## Zn7Ta6 (10-11) surface (R-3m, No. 166), thickness t = 8.5 Å
HISS results
remark: doubtful: it includes the strain energy of another functional's geometry
surface formation energy: 2.72 J/m^2

## GdNiAl (P-62m), (10-10) surface, 5.9 Å film
r2SCAN meta-GGA results
surface formation energy: 1.48 J/m^2

## NaCdAs (Pnma), (001) surface, 8.0 Å film
DFT-LDA results
remark: doubtful: it includes the strain energy of another functional's geometry
surface formation energy: 0.63 J/m^2

## chalcopyrite CuBSe2 (110) surface, thickness t = 9.3 Å
PET-MAD-S 1.6 (machine-learned potential) results
surface formation energy: 0.31 J/m^2

## Rb2N3I (100) surface (P4/mbm, No. 127), thickness t = 12.4 Å
MS1 results
remark: doubtful: it includes the strain energy of another functional's geometry
surface formation energy: 0.15 J/m^2

## AgAu2Nb (110) surface (P4/mmm, No. 123), thickness t = 8.1 Å
DFT (PBEsol) results
surface formation energy: 1.66 J/m^2

## Y8Ca (110) surface (I4/mmm, No. 139), thickness t = 7.5 Å
BEEF-vdW results
remark: doubtful: it includes the strain energy of another functional's geometry
surface formation energy: 1.11 J/m^2

## Zn2MgSSe2 (100) surface (Imm2, No. 44), thickness t = 9.9 Å
DFT (PBEsol) results
surface formation energy: 0.45 J/m^2